First-principles data

compound  space group  case  theory  average nearest-neighbor outward relaxation at the defect site [angstrom]  maximum host-atom displacement [angstrom]
orthorhombic ordered Cd0.25Mg0.75Se0.25Te0.75  Pmm2, #25  neutral cadmium monovacancy, 32-atom cell  PBEsol  -0.376  0.803